{"compound": "Os", "space_group": "P63/mmc", "system": "Rh migration by the vacancy mechanism, on Os's site, paired with a vacancy of Os", "method": "r2SCAN", "QTAIM charge of Rh in the ground-state configuration [e]": -0.13, "Rh magnetic moment in the lowest-energy configuration [Bohr magnetons]": 0, "relaxation volume in the lowest-energy state [Å^3]": -4.4, "closest Rh-Os contact in the lowest-energy structure [Å]": 2.67}
{"compound": "Rh interstitial in a-Hf2Si2O5N2", "system": "defect charge 0, energetically preferred site of each cell, arithmetic mean over cells", "method": "r2SCAN", "remark": "a learned potential made the glass", "Bader charge of Rh [e]": 0.03, "net spin moment [Bohr magnetons]": 1}
{"compound": "HfB2", "space_group": "P6/mmm", "system": "Rh migration by the vacancy mechanism, on Hf's site, paired with a vacancy of Hf", "method": "r2SCAN", "QTAIM charge of Rh in the ground-state configuration [e]": 0.08, "Rh magnetic moment in the lowest-energy configuration [Bohr magnetons]": 0, "relaxation volume in the lowest-energy state [Å^3]": -5.5, "closest Rh-B contact in the lowest-energy structure [Å]": 2.34, "closest Rh-Hf contact in the lowest-energy structure [Å]": 2.97}
{"compound": "Rh interstitial in a-MgSiO3", "system": "defect charge +1, energetically preferred site of each cell, arithmetic mean over cells", "method": "r2SCAN", "remark": "a learned potential made the glass", "Bader charge of Rh [e]": 0.51, "net spin moment [Bohr magnetons]": 1}
{"compound": "Rh atom added to borophosphosilicate glass (3 B : 2 P : 14 Si)", "system": "q = 0, mean over supercells", "method": "r2SCAN", "remark": "the glass is a bond-switching model", "Bader charge of Rh at the migration saddle point [e]": 0.10, "total magnetic moment at the transition state of migration [Bohr magnetons]": 1, "closest-atom distance from Rh in the transition-state configuration for migration [Å]": 2.13, "deformation energy of the glass at the diffusion transition state [eV]": 1.72}
{"compound": "an extra Rh atom in amorphous sp²-bonded BN", "system": "charge 0, mean over cells", "method": "r2SCAN", "remark": "the glass is a bond-switching model", "Bader charge of Rh at the migration saddle point [e]": 0.19, "total magnetic moment at the transition state of migration [Bohr magnetons]": 1, "closest-atom distance from Rh in the transition-state configuration for migration [Å]": 2.07, "deformation energy of the glass at the diffusion transition state [eV]": -1.03}
{"compound": "an extra Rh atom in amorphous Zn2SiO4", "system": "charge +3, mean over cells' lowest sites", "method": "r2SCAN", "remark": "a learned potential made the glass", "Bader charge of Rh [e]": 1.39, "net spin moment [Bohr magnetons]": 0.0}
{"compound": "bare Rh(111)", "system": "surface Rh atom (bonded to H and 9 Rh, and to C of the adsorbate; 0.1 Å above the adsorbate-free surface's top heavy atom) beside the adsorbed product of the step AlMe3 → AlMe2* + Me*, coverage 1.01 per nm²", "method": "r2SCAN on r2SCAN+rVV10 geometries", "remark": "the product may have lower forms", "ground-state partial charge on Rh from Bader analysis [e]": 0.03, "Bader charge on core-ionised Rh, counting the hole's positive charge [e]": -0.09}
{"compound": "NiSi2", "space_group": "Fm-3m", "system": "Rh migration by the interstitial mechanism", "method": "r2SCAN", "QTAIM charge of Rh in the ground-state configuration [e]": -1.51, "Rh magnetic moment in the lowest-energy configuration [Bohr magnetons]": 0, "relaxation volume in the lowest-energy state [Å^3]": 11.3, "closest Rh-Si contact in the lowest-energy structure [Å]": 2.41, "closest Rh-Ni contact in the lowest-energy structure [Å]": 2.77}
{"compound": "Al2Pt", "space_group": "#225", "system": "Rh diffusion via vacancies, replacing aluminum, with an aluminum-site vacancy as its partner", "method": "r2SCAN", "QB(Rh, TS) from Bader charge analysis [e]": -0.95, "m_Rh at the TS [Bohr magnetons]": 0, "relaxation volume ΔV_rel at the transition state [Å^3]": -2.9, "shortest Rh-Al interatomic distance at the saddle point [Å]": 2.51, "shortest Rh-Pt interatomic distance at the saddle point [Å]": 2.60}
{"compound": "Ta2N", "space_group": "#162", "system": "Rh diffusion via vacancies, replacing tantalum, with a tantalum-site vacancy as its partner", "method": "r2SCAN", "QTAIM charge of Rh in the ground-state configuration [e]": -0.33, "Rh magnetic moment in the lowest-energy configuration [Bohr magnetons]": 0, "relaxation volume in the lowest-energy state [Å^3]": -5.8, "closest Rh-N contact in the lowest-energy structure [Å]": 2.08}
{"compound": "Mo3Si", "space_group": "#223", "system": "migration of the Rh interstitial", "method": "r2SCAN", "QTAIM charge of Rh in the ground-state configuration [e]": -1.24, "Rh magnetic moment in the lowest-energy configuration [Bohr magnetons]": 0, "relaxation volume in the lowest-energy state [Å^3]": 23.5, "closest Rh-Mo contact in the lowest-energy structure [Å]": 2.30, "closest Rh-Si contact in the lowest-energy structure [Å]": 2.33}